First-principles data

Q: What does vdW-DF-cx give for FeNi (P2/m, monoclinic) (+2.25% shear strain between [100] and [010])?
A: The net magnetization is 1.62 μB/atom.
In experiments on unstrained Fe0.5Ni0.5 (alloy, Fm-3m), the saturation moment per atom is 1.56 μB (single crystal, 300 K, disordered, volume magnetization).